Nb2WZr2C5 (R-3m, rhombohedral)
functional: HSE06 hybrid DFT
density of states N(E) averaged over approximately E_F ± 0.4 eV: 0.221 states/eV per atom

Ti3ZrB2 (P-1, triclinic), biaxially strained by -1.5% in the (100) plane
functional: HSE06 hybrid DFT
density of states N(E) averaged over approximately E_F ± 0.4 eV: 0.424 states/eV per atom
total energy per atom referenced to zero strain: 7.251 meV/atom
mean biaxial stress (tension positive): -5.777 GPa

Ga2ZrHf (C2, monoclinic), biaxially strained by -3% in the (100) plane
functional: r2SCAN meta-GGA
density of states N(E) averaged over approximately E_F ± 0.4 eV: 0.528 states/eV per atom
total energy per atom referenced to zero strain: 31.12 meV/atom
mean biaxial stress (tension positive): -8.849 GPa

MnRu4Pb3 (I4/mmm), +0.8% biaxial strain in the (001) plane
functional: HSE06 hybrid DFT
density of states N(E) averaged over approximately E_F ± 0.4 eV: 0.374 states/eV per atom
maximum spin magnetic moment on a single atom: 4.381 μ_B

CoCaSr2S6 (P21/c, monoclinic), spins antiparallel between neighbouring (001) planes
functional: DFT (PBEsol)
density of states N(E) averaged over approximately E_F ± 0.4 eV: 0.740 states/eV per atom
maximum spin magnetic moment on a single atom: 0.432 μ_B
energy difference ΔE relative to the calculation started from ferromagnetic (FM) order: 8.13 meV per Co atom

Sn3CoAgAu7 (Imm2, orthorhombic)
functional: r2SCAN meta-GGA
remark: doubtful
density of states N(E) averaged over approximately E_F ± 0.4 eV: 0.326 states/eV per atom
spin polarisation in the vicinity of the Fermi level: -12.18 %

TiPt3TeSe7 (Cm, monoclinic), biaxially strained by -0.8% in the (001) plane
functional: r²SCAN+D3(BJ)
density of states N(E) averaged over approximately E_F ± 0.4 eV: 0.203 states/eV per atom
total energy per atom referenced to zero strain: 0.786 meV/atom
mean biaxial stress (tension positive): -0.598 GPa

Y5LaSb6 (C2/m, monoclinic), strained +1.5% in shear between [100] and [010]
functional: AM05
density of states N(E) averaged over approximately E_F ± 0.4 eV: 0.173 states/eV per atom

Co4Si (I4/m, tetragonal), NM calculation
functional: MVS
density of states N(E) averaged over approximately E_F ± 0.4 eV: 1.605 states/eV per atom

MoV2S8 (Cmm2, orthorhombic), at 1.5 GPa
functional: rev-vdW-DF2
density of states N(E) averaged over approximately E_F ± 0.4 eV: 0.366 states/eV per atom

InCu6O8 (Fm-3m, cubic)
functional: PBEsol+SOC
density of states N(E) averaged over approximately E_F ± 0.4 eV: 0.455 states/eV per atom

IrCr2SbO8 (Cmmm), -0.75% uniaxial strain along [001]
functional: DFT (PBEsol)
density of states N(E) averaged over approximately E_F ± 0.4 eV: 0.274 states/eV per atom
spin polarisation in the vicinity of the Fermi level: 78.73 %
maximum spin magnetic moment on a single atom: 2.300 μ_B
total energy per atom referenced to zero strain: 0.733 meV/atom
uniaxial stress (tension positive): -2.837 GPa

Co6PtNi (P4/nmm, tetragonal)
functional: DFT (PBEsol)
density of states N(E) averaged over approximately E_F ± 0.4 eV: 1.127 states/eV per atom
spin polarisation in the vicinity of the Fermi level: -59.43 %
maximum spin magnetic moment on a single atom: 1.693 μ_B

Al6Zr3HfSc2 (C2, monoclinic)
functional: HSE06 hybrid DFT
density of states N(E) averaged over approximately E_F ± 0.4 eV: 0.565 states/eV per atom

SnSc6GeSe4 (C2/m, monoclinic), keeping the Sc6SnGeS4 lattice
functional: HSE06 hybrid DFT
density of states N(E) averaged over approximately E_F ± 0.4 eV: 0.341 states/eV per atom

NbTiPbBaO6 (I4/mmm, tetragonal)
functional: LAK
density of states N(E) averaged over approximately E_F ± 0.4 eV: 0.245 states/eV per atom

Hf2Mg2SbAs (Cmcm, orthorhombic), biaxially strained by +1% in the (001) plane
functional: r²SCAN+D3(BJ)-ATM
density of states N(E) averaged over approximately E_F ± 0.4 eV: 0.397 states/eV per atom
total energy per atom referenced to zero strain: 2.785 meV/atom
mean biaxial stress (tension positive): 2.029 GPa

Al3Ti6C2N (P6322, hexagonal), +1.5% biaxial (0001) strain at constant perpendicular cell length
functional: DFT (PBEsol)
density of states N(E) averaged over approximately E_F ± 0.4 eV: 0.391 states/eV per atom
total energy per atom referenced to zero strain: 6.577 meV/atom
mean biaxial stress (tension positive): 5.410 GPa

Nb2V9 (C2/m, monoclinic), at 9 GPa
functional: r2SCAN meta-GGA
density of states N(E) averaged over approximately E_F ± 0.4 eV: 1.463 states/eV per atom

AuPbAs (P213)
functional: DFT-LDA
density of states N(E) averaged over approximately E_F ± 0.4 eV: 0.445 states/eV per atom

VAgCd2 (P4/mmm), on the lattice of VCuCd2
functional: DFT (PBEsol)
density of states N(E) averaged over approximately E_F ± 0.4 eV: 0.676 states/eV per atom
maximum spin magnetic moment on a single atom: 2.366 μ_B

AuAgSn4 (C2/m)
functional: DFT-LDA
remark: doubtful
density of states N(E) averaged over approximately E_F ± 0.4 eV: 0.408 states/eV per atom

Ni3Co2Si10 (Immm, orthorhombic)
functional: revTPSS
density of states N(E) averaged over approximately E_F ± 0.4 eV: 0.169 states/eV per atom

TiLa3Sb5 (P63/mcm, hexagonal)
functional: HSE06 hybrid DFT
remark: doubtful
density of states N(E) averaged over approximately E_F ± 0.4 eV: 0.258 states/eV per atom

MnLa2O4 (Cmce, orthorhombic), keeping the La2CuO4 lattice
functional: DFT-LDA
density of states N(E) averaged over approximately E_F ± 0.4 eV: 0.287 states/eV per atom
spin polarisation in the vicinity of the Fermi level: -48.22 %
maximum spin magnetic moment on a single atom: 3.575 μ_B

Ni2PtRu3 (Pmma, orthorhombic), keeping the Fe3PtNi2 lattice
functional: DFT (PBEsol)
density of states N(E) averaged over approximately E_F ± 0.4 eV: 1.285 states/eV per atom

FeBi2O6 (Pnnm), at 10 GPa
functional: DFT (PBEsol)
density of states N(E) averaged over approximately E_F ± 0.4 eV: 0.372 states/eV per atom
spin polarisation in the vicinity of the Fermi level: -24.96 %
maximum spin magnetic moment on a single atom: 1.271 μ_B

CrGeAl2 (I4/mmm, tetragonal), at 15 GPa
functional: BEEF-vdW
density of states N(E) averaged over approximately E_F ± 0.4 eV: 0.576 states/eV per atom
maximum spin magnetic moment on a single atom: 1.607 μ_B

monoclinic Sn5Cu6
functional: HSE06 hybrid DFT
density of states N(E) averaged over approximately E_F ± 0.4 eV: 0.268 states/eV per atom

Pt3NiZr4Ge4 (Pm, monoclinic), [010] axis strained uniaxially by +1.5%
functional: DFT (PBEsol)
density of states N(E) averaged over approximately E_F ± 0.4 eV: 0.350 states/eV per atom
total energy per atom referenced to zero strain: 2.112 meV/atom
uniaxial stress (tension positive): 2.818 GPa

IrGa6TeSe (P-62c, hexagonal)
functional: DFT-LDA
remark: doubtful
density of states N(E) averaged over approximately E_F ± 0.4 eV: 0.321 states/eV per atom

Al2Co3Se6 (R3, rhombohedral), parallel magnetic moments
functional: DFT (PBEsol)
density of states N(E) averaged over approximately E_F ± 0.4 eV: 0.717 states/eV per atom
spin polarisation in the vicinity of the Fermi level: -16.61 %
maximum spin magnetic moment on a single atom: 1.259 μ_B